DFT results

Formula, Space group, Method, Remark, Heat of formation [eV atom⁻¹]
Si6TiV2, C222, BEEF-vdW, -, -0.49
AlO3Si, P-31m, DFT (r2SCAN), -, -2.77
Hf6N2O, P-31m, DFT-PBEsol, doubtful: two programs disagree under PBEsol, -1.49
CoCu2Ni, I-4m2, MACE-MPA-0 (machine-learned potential), -, 0.11
IrTa, Cmcm, DFT (r2SCAN), -, -0.65
Cu2Na2Te4Zr, C2/m, r²SCAN+D3(BJ)-ATM, -, -0.78
IrRhZnGa, F-43m, vdW-DF-C09, -, -0.50
TaPd, P4/mmm, RPA@r²SCAN, -, -0.31
Mg2Pb3S5, R-3m, DFT (r2SCAN), -, -1.03
ordered K0.5Na0.5ZnAs, P-3m1, PET-OMAD-S+D3(BJ) (machine-learned potential), -, -0.39
Cd3Mg3S2Se4, P3m1, DFT-PBEsol, -, -0.93
CdSSe2Zn2, Cc, PET-MAD-S 1.6 (machine-learned potential), -, -0.87